Calculated properties

[PET-MAD-S 1.6 (machine-learned potential)] Zr2GeC MAX phase: ΔH_f = -0.95 eV per atom
[r²SCAN] Co7Al (Fm-3m), +2.25% biaxial strain in the (001) plane: net spin moment = 1.44 μB per atom
[LDA] Hf2SnSSe5 (P3m1): computed bandgap = 0.30 eV
[PET-OMat-S (machine-learned potential)] CaFeSn2 (Cmcm, no. 63): lowest optical phonon frequency at Γ (imaginary shown as negative) = -58.13 cm^-1
[OFR2] Ba2Au6Tl5In (Pm, no. 6): computed bandgap = 0.00 eV
[HSE06+BSE] ZnCN2 (R-3m), -2% uniaxial strain along [1-100]: binding energy of the lowest zero-momentum exciton = 0.499 eV, 589 nm refractive index with excitonic contributions included = 2.224
[GGA-PBEsol] PtAgCu2 (Pmm2): ΔH_f = 0.01 eV per atom
[r2SCAN+D4] C5H4N2O3Te2 (P-1, no. 2): hole eff. mass (directional harmonic avg.) = 2.613 m0